{"formula": "gas-phase dissociative electron attachment e⁻ + GeMe2 → GeMe⁻ + CH3", "xc": "CCSD(T)//ωB97X-D3(BJ)", "remark": "not checked against measurements; a structure keeps a stray imaginary mode", "thermochemical threshold at 0 K [eV]": 1.91}
{"formula": "amorphous InGaZnO₄ surface with OH at an areal density of 6.9 nm⁻²", "case": "surface Ga atom (bonded to 4 O, and to S of the adsorbate; 2.4 Å below the adsorbate-free surface's top heavy atom) beside intact adsorbed EtSH, surface concentration Γ = 0.86 nm⁻²", "xc": "PBEsol ΔSCF on r2SCAN+rVV10 geometries", "remark": "its lab check passed, but had no case like this; one small patch, and a learned potential made the glass; the surface is metastable, as it has a lower form; its calibration, in a metal, may not carry over", "binding energy E_b of the gallium 2p3/2 level with respect to the vacuum level of the surface without adsorbates (calibrated to one measured line) [eV]": 1121.95}
{"formula": "clean W(110) surface", "case": "tetrakis(dimethylamido)hafnium adsorbed on a full inhibitor layer of butanal (bound by butanal → C4H7O* + ½ H2; 4.0 per nm²), less one molecule per cell,, 1.48 nm² periodic slab model", "xc": "rev-vdW-DF2//r2SCAN+rVV10", "remark": "not checked against measurements", "E_ads of the molecule (negative = bound) [eV]": -0.93}
{"formula": "cubic CoAl", "sg": "Pm3̄m", "case": "unsupported 1.27-nm-thick nanosheet with (100) faces, made, 9 atomic layers thick, Al-terminated top and bottom, current in the [011] direction at 300 K", "xc": "r2SCAN on rescaled PBEsol geometries", "remark": "not checked against measurements", "ballistic conductance per unit width [G₀/nm]": 9.64, "conductance per unit cross-section in the ballistic limit [×10¹⁵ S/m²]": 0.588, "ballistic conductance per unit area relative to bulk": 1.55, "(σ/τ)/(σ/τ)_bulk at equal constant τ": 1.60, "relative contribution of the majority spin channel to the total ballistic conductance [%]": 72}
{"formula": "gas-phase ion-pair dissociation e⁻ + SnF(NH₂)₂ → Sn(NH₂)₂⁺ + F⁻ + e⁻", "xc": "CCSD(T)//ωB97X-D3(BJ)", "remark": "not checked against measurements", "thermochemical threshold at 0 K [eV]": 8.31}
{"formula": "bixbyite In₂O₃", "sg": "Ia3̄", "case": "Pt(In) defect, 1 × 10²⁰ cm⁻³ defects in the +1 charge state on S₆ indium sites, excluding phonon scattering by free carriers", "xc": "PBEsol (partly with r2SCAN force constants) + T-matrix and Boltzmann transport", "remark": "the same calculation in r2SCAN missed its lab check on dopants that give free carriers; the defect's scattering is probably a little low", "average defect scattering rate of 0.5 THz phonons from the force-constant difference alone [ns⁻¹]": 0.022, "average defect scattering rate of 1 THz phonons from the force-constant difference alone [ns⁻¹]": 0.30, "average defect scattering rate of 1.5 THz phonons from the force-constant difference alone [ns⁻¹]": 1.3, "average defect scattering rate of 2 THz phonons from the force-constant difference alone [ns⁻¹]": 3.8, "average defect scattering rate of 3 THz phonons from the force-constant difference alone [ns⁻¹]": 25, "average defect scattering rate of 4 THz phonons from the force-constant difference alone [ns⁻¹]": 37}
{"formula": "non-crystalline In–Ga–Zn oxide with [In]:[Ga]:[Zn] = 1:3:6", "case": "O atom (neighbours Zn at 1.86 Å (which has 3 O), Ga at 1.89 Å (4 O), Zn at 1.95 Å (3 O), Zn at 2.17 Å (3 O); 2.7 Å from the defect) at an O vacancy (charge 0; the missing O was bonded to 1 Ga and 2 Zn; nearest metals Zn at 1.6 Å, Ga at 1.6 Å, Zn at 2.2 Å, Zn at 2.6 Å and Ga at 3.3 Å)", "xc": "r2SCAN with half a core hole", "remark": "such values missed their lab check; a learned potential made the glass", "chemical shift of the O K absorption edge onset vs. the same atom with the defect absent [eV]": -0.38, "O K-edge XANES centroid shift (same atom, with defect minus without) [eV]": -0.07}
{"formula": "SiC adsorbed on Al-terminated RuAl(100)", "xc": "optB88-vdW//rev-vdW-DF2", "remark": "the same calculation in rev-vdW-DF2 missed its lab check", "reaction energy to form it from the gases CH₄, SiH₄ and H₂ [eV]": 2.32}
{"formula": "cubic Ge", "sg": "Fd3̄m", "case": "Ge knock-on, struck atom bonded to 4 Ge, 17.2 eV transferred, single event, 144 atoms per cell, 0 K, initial momentum along [-1 -0.52 -0.09], 43° off the direction to a bonded atom, Ge lying 3.8 Å downrange at a lateral offset of 1.2 Å", "xc": "PBEsol on r2SCAN geometries", "remark": "not checked against measurements", "trajectory maximum of E_pot − E_pot(perfect crystal) [eV]": 12.32}
{"formula": "CF3 adsorbed on Si(100)-(2×1), with one OH and one H on each dimer, and every OH on the same side of the row", "case": "coverage 0.85 per nm², reacted: split into CF2 (on Si) and F (on Si), 1 C-F bond opened", "xc": "ωB97M-V//r2SCAN+rVV10", "remark": "not checked against measurements; other products may be lower", "energy of reactive adsorption from the gas phase, negative for exothermic adsorption [eV]": -2.42}
{"formula": "substrate-free film of 2 cation layers cut parallel to (101̄0) from a wurtzite-type ZnO crystal (P63mc)", "case": "clean surface", "xc": "LDA on r2SCAN+rVV10 geometries", "remark": "not checked against measurements; the film left that phase as it relaxed, and what it became depends on the search", "surface excess energy per unit area relative to the parent crystal, averaged over both sides [J/m2]": 1.029, "energy relative to bulk wurtzite (P63mc) [meV per cation]": 539.5, "absolute value of the vacuum-level discontinuity across the film [eV]": 0.00}
{"formula": "the gas-phase ion-pair formation e⁻ + Si(NEt2)(OMe)2 → Si(NEt2)(OMe)⁺ + OCH3⁻ + e⁻", "xc": "ωB97M-V//ωB97X-D3(BJ)", "remark": "not checked against measurements", "thermochemical threshold at 0 K [eV]": 9.02}
{"formula": "non-crystalline In–Ga–Zn oxide with [In]:[Ga]:[Zn] = 5:1:3", "case": "O atom (bonded to 2 In and 2 Zn; 3.31 Å from the defect) at an O vacancy holding one H (charge +1; as H on metal; the missing O was bonded to 1 Ga and 2 Zn; nearest metals Ga at 1.9 Å, Zn at 2.0 Å, Zn at 2.3 Å, In at 3.0 Å and Ga at 3.4 Å)", "xc": "DFT (r2SCAN)", "remark": "not checked against measurements; a learned potential made the glass; without the cell's charged background, about 0.2 eV higher per unit of positive charge; with the core hole its sign may differ", "initial-state O 1s core-level shift (CLS) from the mean O binding energy in the defect-free film [eV]": 0.08, "initial-state oxygen 1s core-electron binding energy minus that of the same atom without the defect [eV]": 0.08}
{"formula": "OH⁻-induced splitting of the Si–Si linkage in Si(SiH₃)F₂-SiH₃ (a molecular model of silicon) in water with N(CH₃)₄⁺ present", "case": "reactants plus 3 explicit H2O, preformed etchant complex conc. 1 M, associative mechanism", "xc": "r2SCAN-D4/SMD//B3LYP-D4", "remark": "this method missed its lab check", "activation free energy at 25 °C (largest rise from the reactants or any earlier minimum) [kJ mol⁻¹]": 43.8, "base-10 logarithm of the per-bond Eyring rate in s⁻¹ at 25 °C and a pre-associated etchant concentration of 1 mol L⁻¹": 5.1}
{"formula": "α-quartz SiO2", "sg": "P3221", "case": "Hf on Si's site next to a vacancy of O, charge -1, spin 1/2, about C1 symmetry, nucleus: Si with 3 O at 1.68 Å and 1 Hf at 2.62 Å, 2.62 Å from the atom with the most spin", "xc": "hybrid DFT (HSE06)", "remark": "a lower, rearranged state exists", "spin-up minus spin-down electron count in the atom's Voronoi cell [electrons]": 0.166, "net s-electron spin within the atom's projector augmented-wave sphere [electrons]": -0.007, "l = 1 component of the spin population in the atom's PAW sphere [electrons]": 0.016, "d-projected spin magnetization within the atom's PAW sphere [electrons]": 0.017}
{"formula": "pseudomorphic Ti on bare ZrN(100)", "xc": "rev-vdW-DF2", "remark": "the same calculation in r2SCAN+rVV10 missed its lab check on wetting", "incremental formation energy per atom of layer 1 vs. unstrained bulk metal (negative values indicate wetting) [eV]": 0.33, "formation energy per atom of monolayer 2 relative to the unstrained bulk metal [eV]": -0.26, "formation energy per atom of monolayer 3 relative to the unstrained bulk metal [eV]": 0.07, "change in surface energy on adding the first monolayer, relative to the bulk metal [J/m2]": 0.50, "average energy per atom to desorb the whole first monolayer as free atoms [eV]": 5.06}
{"formula": "clean SrO-terminated (001) surface of tetragonal SrTiO₃", "case": "etch step PF3(g) → F (on 3 Sr and 1 Ti) + PF2 (on 1 O and 2 Sr) (PF3 breaking its P-F bond), in-plane supercell area: 1.21 nm2", "xc": "r2SCAN+rVV10", "remark": "the path starts from an adduct; the saddle covers only a later part of the step; the saddle may be that of another motion", "zero-point energy correction to the activation barrier, measured from the initial state of the path [eV]": 0.00}
{"formula": "a-Al₂O₃ slab with 7.2 surface OH per nm²", "case": "HfCl4 adsorbed on a full inhibitor layer of acetic acid (bound by AcOH + OH* → C2H3O2* + H2O; 5.4 per nm²), at a gas pressure of 10 Pa, in a 1.11 nm² simulation cell", "xc": "transition-state theory on HSE06-D3(BJ)//r2SCAN+rVV10", "remark": "not checked against measurements; one patch of a glass that a learned potential made; the reference layer relaxed to a lower form; the slab has a lower form; with estimated vibrations", "log10 of the equilibrium fractional coverage by the intact molecule at 250 °C, ignoring reactions": 0.0}
{"formula": "gas-phase reaction AlCl3(AsH3) → AlCl3 + AsH3", "xc": "CCSD(T)//PBE0-D3(BJ)", "BDE at 298 K [kJ mol⁻¹]": 58.1}
{"formula": "bare TiC(100)", "case": "reaction HfCl4 → HfCl3* + Cl* at a full inhibitor layer of butanethiol (bound by BuSH → C4H9S* + H*; 2.5 per nm²), 1.21 nm² cell", "xc": "optB88-vdW//r2SCAN+rVV10", "remark": "not checked against measurements; an unconfirmed saddle", "E_TS relative to the separated reactants [eV]": -1.65, "barrier height measured from the adsorbed state [eV]": 0.88, "E_TS(inhibited) − E_TS(uninhibited), each at its best site [eV]": -0.56}
{"formula": "gas-phase reaction [BH2(NH2)]2 → 2 BH2(NH2)", "xc": "a collision-limit estimate on ωB97M-V//PBE0-D3(BJ)", "remark": "not checked against measurements; at the collision or kT/h limit", "log₁₀ of the upper-bound high-pressure-limit rate coefficient in s⁻¹ at 300 °C": 13.1, "log₁₀ of the upper-bound high-pressure-limit rate coefficient in s⁻¹ at 400 °C": 13.1}
{"formula": "Mo in place of one Cu atom 2.5 Å below the Cu(110) surface", "xc": "BEEF-vdW on rescaled rev-vdW-DF2 geometries", "remark": "the same calculation in rev-vdW-DF2 missed its lab check on pure metals", "reaction energy ΔE for host + Mo(s) → Mo-substituted host + Cu(s) [eV]": 1.76, "segregation energy relative to the equivalent site 3.7 Å below the surface (negative if this site is favored) [eV]": 0.00}
{"formula": "gaseous ZrCl3I", "case": "name: trichloroiodozirconium", "xc": "ωB97X-D3(BJ)", "Zr–Cl distance (center to ligand) [Å]": 2.310, "Zr–I separation [Å]": 2.646, "smallest angle subtended at zirconium by two bonded chlorine atoms [°]": 109, "maximum Cl-Zr-Cl angle [°]": 110, "smallest ∠(Cl–Zr–I) [°]": 109, "maximum bond angle θ(Cl-Zr-I) [°]": 110}
{"formula": "gaseous CH3CHNH", "xc": "PBE0-D3(BJ)", "dipole moment (magnitude) [D]": 2.07, "HOMO energy [eV]": -7.61, "theoretical HOMO-LUMO gap (E_LUMO − E_HOMO) [eV]": 7.45, "E_ZPE [kJ mol⁻¹]": 180.3, "standard molar entropy at 298 K [J/(mol K)]": 262}
{"formula": "gaseous SnF(dmamp)", "case": "name: (1-dimethylamino-2-methyl-2-propoxo)fluorotin", "xc": "binary-encounter-Bethe (BEB) theory on Hartree-Fock orbitals with an ωB97M-V threshold", "remark": "not checked against measurements", "total ionisation cross section σ_ion for 10 eV electrons [Å²]": 0.267, "total ionisation cross section σ_ion for 12 eV electrons [Å²]": 0.802, "total ionisation cross section σ_ion for 15 eV electrons [Å²]": 2.31, "total ionisation cross section σ_ion for 20 eV electrons [Å²]": 6.78, "total ionisation cross section σ_ion for 30 eV electrons [Å²]": 14.1, "total ionisation cross section σ_ion for 50 eV electrons [Å²]": 20.7}
{"formula": "interstitial H in amorphous Ga-Zn oxide (Ga:Zn = 1:1)", "case": "charge +1, as a hydroxyl whose O is bonded to Zn at 1.98 Å, Zn at 2.02 Å, Zn at 2.06 Å, with the next O 1.62 Å from H", "xc": "DFT (r2SCAN)", "remark": "a learned potential made the glass; this method's wavenumbers just missed their lab check", "harmonic O-H stretching frequency [1/cm]": 2947, "r(O–H) [Å]": 1.002, "Bader atomic charge of H [e]": 0.61}
{"formula": "perovskite SrTiO3 with 5 Hf for Ti in 8 formula units", "case": "one quasi-random cell, stress-free, space group P1, pseudocubic axes a ≤ b ≤ c, single domain at 0 K and fixed strain", "xc": "r2SCAN+rVV10 with PBEsol's Born charges and ε∞", "remark": "this method missed its lab check; the cell is polar, so this may be a frozen ferroelectric's response; omits the quantum motion that keeps real SrTiO3 non-polar", "smallest eigenvalue of the static dielectric tensor": 37.8, "second-largest principal static dielectric constant": 39.4, "maximum static dielectric eigenvalue ε_max": 57.5}
{"formula": "Ru_W with an adjacent Se vacancy in freestanding single-layer 2H-WSe₂", "xc": "hybrid DFT (HSE06)", "remark": "a hybrid suits the metal reservoir poorly; a lower bound, as the guest's own compounds aren't counted; not checked against measurements", "neutral defect formation energy under W-rich conditions, with μ_Ru referenced to hcp Ru [eV]": 2.50, "neutral defect formation energy under Se-rich conditions, with μ_Ru referenced to hcp Ru [eV]": 1.53}
{"formula": "4H-SiC", "case": "Agᵢ migration, path: the lowest for long-range travel within one plane, charge +1", "xc": "hybrid DFT (HSE06)", "remark": "not checked against measurements", "migration barrier [eV]": 0.49}
{"formula": "TiO₂ (anatase, 8 f.u. cell, 4 Te in place of Ti)", "case": "one quasirandom arrangement, vanishing stress tensor, sp. gr. P1", "xc": "DFT (LDA)", "remark": "not checked against measurements; the anatase cell is partly reconstructed; functionals give different forms of the anatase cell", "theoretical VBM–CBM gap [eV]": 2.1}
{"formula": "atomic F adsorbed on fluorinated rutile GeO2(110), with 5.6 terminal F and 5.6 bridging F per nm²", "case": "at an adsorbate coverage of 0.93 per square nanometre", "xc": "rev-vdW-DF2//r2SCAN+rVV10", "remark": "not checked against measurements; depends on the slab's thickness", "adsorption energy, defined as E(adsorbate/surface) − E(surface) − E(free adsorbate) [eV]": -0.25, "adsorption energy referenced to half a gas-phase F₂ molecule [eV]": 0.93}
{"formula": "Si–Si bond cleavage by aqueous F⁻ at the (100)-like SiF₂-Si edge site of the H-terminated Si10 cage cluster", "case": "plus 3 explicit H2O, etchant conc. 1 M, proceeding associatively", "xc": "ωB97M-V/SMD//B3LYP-D4", "remark": "this method missed its lab check", "contribution of the gas-phase electronic energy to Δ‡G at T = 25 °C [kJ mol⁻¹]": 47.5, "implicit-solvent correction to the activation free energy at 25 °C [kJ mol⁻¹]": -2.3, "vibrational zero-point term in the activation Gibbs energy at T = 25 °C [kJ mol⁻¹]": -2.6, "thermal enthalpy term in the activation free energy at 25 °C [kJ mol⁻¹]": -1.1, "entropic contribution (−TΔS‡) to the Gibbs free energy of activation at 25 °C [kJ mol⁻¹]": 0.8}